Calculated properties

With HSE06 + a hydrogenic model with r2SCAN's band mass, we obtain for a carbon atom occupying a selenium lattice site (CSe) in rock-salt PbSe (remark: spin-orbit coupling matters here, and is left out; this method missed its lab check) an acceptor ionization energy (0/−1) of 0.00 eV, an E<sub>c</sub> − ε(0/−1) of 0.72 eV, an ε(−1/−2) − E<sub>v</sub> of 0.00 eV and an E<sub>c</sub> − ε(−1/−2) of 0.72 eV.

With G₀W₀@r2SCAN + r2SCAN relaxation energies, we obtain for a cadmium atom occupying a carbon lattice site (CdC) in CN<sub>4</sub>Si<sub>2</sub> [No. 41] (remark: the host's gap may be too narrow; a doubtful quasiparticle; not converged with the cell's size; not checked against measurements) an ε(0/−2) − E<sub>v</sub> of 4.18 eV.

With HSE, we obtain for a selenium atom occupying a phosphorus lattice site (SeP) in AlGa<sub>3</sub>P<sub>4</sub> [No. 215] (chemically ordered alloy) (remark: a less sure level; may be too deep; this method missed its lab check) an ε(+1/0) − E<sub>v</sub> of 2.15 eV and a donor ionization energy (+1/0) of 0.14 eV.

With r2SCAN with HSE06 band edges, we obtain for a rhenium atom occupying an aluminum lattice site (ReAl) in Al<sub>7</sub>GaN<sub>8</sub> [No. 8] (ordered compound, not a random alloy, Wyckoff site 4b, 4 × N at d<sub>avg</sub> = 1.89 Å) (remark: spin-orbit coupling matters here, and is left out; less sure for a partly filled d or f shell; the host's gap may be too narrow) an ε(+2/+1) − E<sub>v</sub> of 2.42 eV, an E<sub>c</sub> − ε(+2/+1) of 2.81 eV, an ε(+1/0) − E<sub>v</sub> of 3.26 eV, a donor ionization energy (+1/0) of 1.97 eV, an acceptor ionization energy (0/−1) of 4.44 eV and an E<sub>c</sub> − ε(0/−1) of 0.79 eV.

Calculations on interstitial Li in rhombohedral BaTiO3 [R3m] with DD-RSH-CAM (remark: a lower state may be missing; not converged with the cell's size; this method missed its lab check) yield an ε(+1/0) − E<sub>v</sub> of 4.01 eV and a donor ionization energy (+1/0) of 1.18 eV.

Calculations on the Se_S/V_S complex (vacancy on the opposite side of the layer) in free-standing monolayer 2H-MoS<sub>2</sub> with rev-vdW-DF2 (remark: such values missed their lab check) yield an acceptor ionization energy (0/−1) of 1.61 eV, an E<sub>c</sub> − ε(0/−1) of 0.12 eV and a vacuum-referenced (0/-1) charge transition level of -4.55 eV.

With G₀W₀@r2SCAN + r2SCAN relaxation energies, we obtain for palladium in an interstitial position (Pd<sub>i</sub>) in HfO<sub>4</sub>Si [No. 141] (remark: a lower state may be missing; less sure for a partly filled d or f shell; an unsure finite-size correction; the host's gap may be too narrow; not converged with the cell's size; not checked against measurements) an ε(+4/+3) − E<sub>v</sub> of 0.73 eV and an ε(+3/+2) − E<sub>v</sub> of 1.50 eV.

With DD-r2SCAN, we obtain for a defect pair of a tin atom occupying a hafnium lattice site and a tin atom occupying a hafnium lattice site (SnHf–SnHf) in monoclinic HfO<sub>2</sub> [No. 14] (most stable geometry for each charge state) (remark: not checked against measurements) an ε(+1/0) − E<sub>v</sub> of 0.68 eV, a pressure coefficient of ε(+1/0) − E<sub>V</sub> of -3 meV/GPa and a shift per unit pressure of the (+1/0) trap depth measured from the conduction band edge, E<sub>C</sub> − E<sub>T</sub> of 11 meV/GPa.

Calculations on a manganese atom occupying a hafnium lattice site (MnHf) in HfO<sub>4</sub>Zr [No. 2] (chemically ordered alloy) with r2SCAN with HSE06 band edges (remark: less sure for a partly filled d or f shell; a charge may not be stable; the host's gap may be too narrow; this method missed its lab check) yield an ε(+1/0) − E<sub>v</sub> of 0.65 eV and a donor ionization energy (+1/0) of 4.73 eV.

With r2SCAN with HSE06 band edges, we obtain for a niobium atom occupying an aluminum lattice site (NbAl) in Al<sub>7</sub>InN<sub>8</sub> [No. 8] (ordered compound, not a random alloy, Wyckoff site 4b, 4 × N at d<sub>avg</sub> = 1.90 Å) (remark: less sure for a partly filled d or f shell; the host's gap may be too narrow) an ε(+2/+1) − E<sub>v</sub> of 2.69 eV, an E<sub>c</sub> − ε(+2/+1) of 1.84 eV, an ε(+1/0) − E<sub>v</sub> of 3.50 eV and a donor ionization energy (+1/0) of 1.03 eV.

Calculations on a gold atom occupying a zinc lattice site (AuZn) in zinc-blende SeZn [No. 216] (overall spin moment 2 μB when the defect charge is +1, 1 μB when it is 0) with DD-r2SCAN yield an ε(+1/0) − E<sub>v</sub> of 0.28 eV and a donor ionization energy (+1/0) of 2.53 eV.

Calculations on a silver atom occupying a silicon lattice site (AgSi) in β-CSi (overall spin moment 3 μB when the defect charge is 0, 2 μB when it is -1) with HISS (remark: the spin is unsure; this method missed its lab check) yield an acceptor ionization energy (0/−1) of 1.91 eV and an E<sub>c</sub> − ε(0/−1) of 0.84 eV.